Simulation summary

## Li2Se (110) deposited on Cu2ZnGeS4 (110)
r²SCAN+rVV10 results
W_sep: 0.73 J m-2
shortest distance across the interface: 2.31 Å
interface dipole barrier: -0.71 eV

## GeH/antimonene vdW heterojunction
r²SCAN+rVV10 with HSE06 band edges results
conduction-band offset (GeH minus antimonene): 0.240 eV

## KNbO3/SrHfxTi1−xO3 (x = 0.75) heterojunction, (001) orientation, at the in-plane lattice constant of SrHf0.75Ti0.25O3
a dielectric-dependent hybrid + SOC results
valence-band offset (KNbO3 minus SrHf0.75Ti0.25O3): 0.359 eV
calculated band gap of KNbO3: 2.812 eV
calculated band gap of SrHf0.75Ti0.25O3: 4.862 eV

## ScAl3 (110) deposited on SmSI (0001)
r²SCAN+rVV10 results
shortest distance across the interface: 3.24 Å
interface dipole barrier: -0.31 eV